DFT results

## Ti(10-10) contact to ZrSiO4(110)
r2SCAN+rVV10 with HSE06 band edges results
remark: this method failed a lab check: a barrier's change between two metals on one substrate
electron injection barrier: 1.43 eV
hole injection barrier: 5.06 eV

## Ru(10-10)/1L WSe2
r2SCAN+rVV10 with HSE06 band edges results
remark: this method failed a lab check: a barrier's change between two contacts, against spectra
electron injection barrier: 0.859 eV
hole injection barrier: 0.890 eV

## NiSi2 on InAlP2(110)
r2SCAN with HSE06 band edges results
remark: this method failed a lab check: a barrier's change between two contacts on one III–V crystal; this method failed a lab check: a barrier's change between two nitrides or other such compounds on Si or Ge
electron injection barrier: 1.08 eV
hole injection barrier: 1.15 eV

## Fm-3m YP(100) on F-43m BeSe(100), fit 2
r2SCAN+rVV10 with HSE06 band edges results
remark: this method failed a lab check: a barrier's change between two metals on one substrate
electron injection barrier: 2.61 eV
hole injection barrier: 0.728 eV

## AlAs(001) contacted by Cr
r2SCAN with HSE06 band edges results
remark: this method failed a lab check: a barrier's change between two contacts on one III–V crystal; this method failed a lab check: a barrier's change between two nitrides or other such compounds on Si or Ge
electron injection barrier: 0.800 eV
hole injection barrier: 1.19 eV

## TaSi2(0001) contact to cubic CdSe(110)
r2SCAN+rVV10 with HSE06 band edges results
remark: this method failed a lab check: a barrier's change between two metals on one substrate
electron injection barrier: -0.0843 eV
hole injection barrier: 1.47 eV

## ZrS(001) contact to CaSb2O6(10-12)
r2SCAN+rVV10 with HSE06 band edges results
remark: this method failed a lab check: a barrier's change between two metals on one substrate
electron injection barrier: 0.0786 eV
hole injection barrier: 4.73 eV

## V(110)/1L WS2
r2SCAN+rVV10 with HSE06 band edges results
remark: this method failed a lab check: a barrier's change between two contacts, against spectra
electron injection barrier: 0.851 eV
hole injection barrier: 1.22 eV

## Ni2Si(100) contact to Rb2PtS2(001)
r2SCAN+rVV10 with HSE06 band edges results
remark: this method failed a lab check: a barrier's change between two metals on one substrate
electron injection barrier: 0.765 eV
hole injection barrier: 1.64 eV

## Mo(111)/1L ZrS3
r2SCAN+rVV10 with HSE06 band edges results
remark: the sheet didn't stay whole; this method failed a lab check: a barrier's change between two contacts, against spectra
electron injection barrier: 0.0552 eV
hole injection barrier: 1.97 eV

## Si(111) contacted by ScSi, with interfacial Te
r2SCAN with HSE06 band edges results
remark: this method failed a lab check: a barrier's change on adding atoms
electron injection barrier: 0.494 eV
hole injection barrier: 0.625 eV

## Au(001) deposited on YTaO4(−111)
r2SCAN+rVV10 with HSE06 band edges results
electron injection barrier: 2.26 eV

## ScAs(100) contact to Sr2TiO4(001), fit 2
r2SCAN+rVV10 with HSE06 band edges results
remark: this method failed a lab check: a barrier's change between two metals on one substrate
electron injection barrier: 0.358 eV
hole injection barrier: 3.18 eV

## Nb3Pt(100) contact to Bi2TeO6(010)
r2SCAN+rVV10 with HSE06 band edges results
remark: this method failed a lab check: a barrier's change between two metals on one substrate
electron injection barrier: 0.730 eV
hole injection barrier: 2.24 eV

## Au(111) deposited on La2O3(0001)
r2SCAN+rVV10 with HSE06 band edges results
electron injection barrier: 3.07 eV

## Mg(10-10)/1L TiS3
r2SCAN+rVV10 with HSE06 band edges results
remark: the sheet didn't stay whole; this method failed a lab check: a barrier's change between two contacts, against spectra
electron injection barrier: -0.0971 eV
hole injection barrier: 1.21 eV

## Nb on GaAs(110)
r2SCAN with HSE06 band edges results
remark: this method failed a lab check: a barrier's change between two contacts on one III–V crystal; this method failed a lab check: a barrier's change between two nitrides or other such compounds on Si or Ge
electron injection barrier: 0.898 eV
hole injection barrier: 0.328 eV
observed: Nb on GaAs: Schottky barrier for electrons = 0.77 eV (film, 1e+16 carriers per cm³, MOCVD-grown GaAs, metal deposited in UHV, I-V)

## W(110) deposited on MgO(110)
r2SCAN+rVV10 with HSE06 band edges results
electron injection barrier: 2.45 eV

## TaAs(101) contact to BaTe2(101), fit 4
r2SCAN+rVV10 with HSE06 band edges results
remark: this method failed a lab check: a barrier's change between two metals on one substrate
electron injection barrier: 0.909 eV
hole injection barrier: 0.171 eV

## Cu2SnTe3(010) contact to Ca2Ta2O7(110)
r2SCAN+rVV10 with HSE06 band edges results
remark: this method failed a lab check: a barrier's change between two metals on one substrate
electron injection barrier: 1.80 eV
hole injection barrier: 1.91 eV

## Fddd TiSi2(010) on P63mc BeO(11-20)
r2SCAN+rVV10 with HSE06 band edges results
remark: this method failed a lab check: a barrier's change between two metals on one substrate
electron injection barrier: 4.68 eV
hole injection barrier: 4.91 eV

## NiSi(001) contact to CaO(100)
r2SCAN+rVV10 with HSE06 band edges results
remark: this method failed a lab check: a barrier's change between two metals on one substrate
electron injection barrier: 0.773 eV
hole injection barrier: 4.54 eV

## Pb(111)/1L HfSe2
r2SCAN+rVV10 with HSE06 band edges results
remark: this method failed a lab check: a barrier's change between two contacts, against spectra
electron injection barrier: 0.200 eV
hole injection barrier: 0.936 eV

## YGe3(021) contact to SiGe(110)
r2SCAN+rVV10 with HSE06 band edges results
remark: this method failed a lab check: a barrier's change between two metals on one substrate
electron injection barrier: 0.485 eV
hole injection barrier: 0.523 eV

## AlGaAs2(001) contacted by Nb
r2SCAN with HSE06 band edges results
remark: this method failed a lab check: a barrier's change between two contacts on one III–V crystal; this method failed a lab check: a barrier's change between two nitrides or other such compounds on Si or Ge
electron injection barrier: 0.894 eV
hole injection barrier: 0.845 eV

## Pt(111) deposited on polar orthorhombic hafnia-structured ZrO2(110)
r2SCAN+rVV10 with HSE06 band edges results
electron injection barrier: 2.86 eV

## Pt(100) contact to Ba2ZrS4(001)
r2SCAN+rVV10 with HSE06 band edges results
remark: this method failed a lab check: a barrier's change between two metals on one substrate
electron injection barrier: -0.499 eV
hole injection barrier: 1.86 eV

## Tm on BeTe(001)
r2SCAN with HSE06 band edges results
remark: this method failed a lab check: a barrier's change between two contacts on one III–V crystal; this method failed a lab check: a barrier's change between two nitrides or other such compounds on Si or Ge; 4f levels left out
electron injection barrier: 0.857 eV
hole injection barrier: 1.55 eV

## Fm-3m HfN(100) on R-3m Sr2NI(10-11)
r2SCAN+rVV10 with HSE06 band edges results
remark: this method failed a lab check: a barrier's change between two metals on one substrate
electron injection barrier: 1.20 eV
hole injection barrier: 1.60 eV

## W(110)/1L arsenene
r2SCAN+rVV10 with HSE06 band edges results
remark: the sheet didn't stay whole; this method failed a lab check: a barrier's change between two contacts, against spectra
electron injection barrier: 1.10 eV
hole injection barrier: 1.01 eV

## Hf2S(0001) contact to GeSe(100)
r2SCAN+rVV10 with HSE06 band edges results
remark: this method failed a lab check: a barrier's change between two metals on one substrate
electron injection barrier: 0.0433 eV
hole injection barrier: 1.29 eV

## InGaP2(001) contacted by Be
r2SCAN with HSE06 band edges results
remark: this method failed a lab check: a barrier's change between two contacts on one III–V crystal; this method failed a lab check: a barrier's change between two nitrides or other such compounds on Si or Ge
electron injection barrier: 0.588 eV
hole injection barrier: 1.15 eV